Computed values

Calculations on an antiparallel bilayer of HfS2 on GaS midway between AbbA BaC and AbbA CbA stacking (sites labeled bottom to top, uppercase for anions and lowercase for cations, strained to the same lattice parameter) with rev-vdW-DF2 (remark: not checked against measurements) yield an electrostatic potential offset between vacuum plateaus (top minus bottom) of -40.8 mV.
With transition-state theory with Eckart tunneling on ωB97M-V//ωB97X-D3(BJ), we obtain for the gas-phase reaction Zr(N(CH3)2)4 + Si(NH2)4 → Zr(NHSi(NH2)3)(N(CH3)2)3 + HN(CH3)2 (second reactant: a molecular model of an amino group; surface modeled: silicon nitride) (remark: not checked against measurements; another of the model's groups binds in the highest saddle, which may lie too low; overstated, as the saddle lies below the reactants) a log₁₀ reaction probability per collision (100 °C, high-pressure limit) of -4.1, a log₁₀ reaction probability per collision (200 °C, high-pressure limit) of -4.7, a log₁₀ reaction probability per collision (300 °C, high-pressure limit) of -5.1 and a log₁₀ reaction probability per collision (400 °C, high-pressure limit) of -5.3.